GGA-PBEsol run on KAsSe2 [Cc] finished: energy of formation = -0.58 eV per atom
GGA-PBE run on α-SeO₂ finished: energy of formation = -0.68 eV per atom [experimental value: formation enthalpy = -225.4 kJ/mol, or -0.7787 eV/atom (298 K)]
revPBE+D3 run on HfGeO4 [I41/a] finished: energy of formation = -2.54 eV per atom
GGA-PBE run on Tl₃PS₄ [Pnma] finished: energy of formation = -0.43 eV per atom
SCAN run on orpiment (As2S3) [P21/c] finished: energy of formation = -0.19 eV per atom [experimental value: formation enthalpy = -91.6 kJ/mol (orpiment, 298.15 K)]
GGA-PBEsol run on H₃PO₄ [P2₁/c] finished: energy of formation = -1.63 eV per atom [experimental value: formation enthalpy = -1279 kJ/mol (298.15 K)]
r2SCANh run on A15 Nb₃Au finished: energy of formation = -0.14 eV per atom
B3LYP run on perovskite BaZrS₃ [Pnma] finished: energy of formation = -2.12 eV per atom
BEEF-vdW run on Cs₂In₂(Te₄O₁₀)(TeO₃)₂ [P1̄] finished: energy of formation = -1.30 eV per atom
vdW-DF-cx run on CsCuS6 [P-1] finished: energy of formation = -0.38 eV per atom
HSE06, corrected for spin-orbit coupling run on CsCl-type TmAu [Pm-3m] finished: energy of formation = -0.91 eV per atom
GGA-PBE run on InCl₃ [C2/m] finished: energy of formation = -1.16 eV per atom [experimental value: formation enthalpy = -128.5 kcal/mol (298 K)]
PBE+D3 run on EuCdGeS₄ [Ama2] finished: energy of formation = -1.02 eV per atom
rVV10 run on ZnBr₂ [I4₁/acd] finished: energy of formation = -0.86 eV per atom [experimental value: formation enthalpy = -328.7 kJ/mol, or -1.136 eV/atom (298 K)]
GGA-PBE run on Cs2ZnSn3Se8 [P212121] (remark: it relaxed far from the starting structure) finished: energy of formation = -0.69 eV per atom
RPA run on LuSi [Cmcm], r²SCAN-relaxed geometry finished: energy of formation = -0.69 eV per atom